DFT results

rock salt gallium(III) nitride (001), 8.4 Å film
functional: DFT (PBE)
remark: doubtful: it includes the strain energy of another functional's geometry
specific surface energy: 0.82 J/m^2

TiMo (Cmmm), (100) surface, 11.1 Å film
functional: DFT-LDA
remark: doubtful: it includes the strain energy of another functional's geometry
specific surface energy: 2.84 J/m^2

PtCo (11-20) (R-3m, rhombohedral), 8.0 Å film
functional: DFT (PBEsol)
remark: doubtful: it includes the strain energy of another functional's geometry
specific surface energy: 2.65 J/m^2

zinc blende boron phosphide (110), 8.0 Å film
functional: DFT (PBE)
specific surface energy: 1.97 J/m^2

NiIr2Si6 (100) (Immm, orthorhombic), 5.9 Å film
functional: DFT-LDA
specific surface energy: 1.67 J/m^2

WC-type NbN (P-6m2), (11-20) surface, 7.3 Å film
functional: PET-MAD-S 1.6 (machine-learned potential)
specific surface energy: 3.32 J/m^2

α-gallium(III) oxide (10-11) (R-3c, rhombohedral), 4.2 Å film
functional: PBE+D3
remark: doubtful: it includes the strain energy of another functional's geometry
specific surface energy: 1.43 J/m^2

Ru3Ta (111) (Pm-3m, cubic), 8.9 Å film
functional: WC
remark: doubtful: it includes the strain energy of another functional's geometry
specific surface energy: 2.58 J/m^2

hcp copper (10-11), 7.9 Å film
functional: PET-OMat-S (machine-learned potential)
specific surface energy: 1.52 J/m^2
experiment: Cu (Fm-3m): mean surface energy 1.65 J/m²

vacancy-ordered double perovskite potassium hexabromoplatinate (111) (Fm-3m, cubic), 12.2 Å film
functional: DFT (PBE)
specific surface energy: 0.05 J/m^2

LaNi2Si (R-3m), (11-20) surface, 8.0 Å film
functional: DFT (PBEsol)
specific surface energy: 1.61 J/m^2

BaPSe3 (010) (P21/c, monoclinic), 16.3 Å film
functional: DFT (PBE)
specific surface energy: 0.38 J/m^2

wurtzite CdSe (P63mc), (10-10) surface, 11.2 Å film
functional: PET-OMat-S (machine-learned potential)
specific surface energy: 0.23 J/m^2

Tl2CO (P3m1), (11-20) surface, 7.7 Å film
functional: MACE-MPA-0 (machine-learned potential)
specific surface energy: 0.53 J/m^2

Al2AsP (Pmc21), (010) surface, 6.8 Å film
functional: MACE-MPA-0 (machine-learned potential)
specific surface energy: 0.62 J/m^2

GaAuTe2 (11-20) (R3m, rhombohedral), 4.4 Å film
functional: DFT (PBEsol)
specific surface energy: 0.14 J/m^2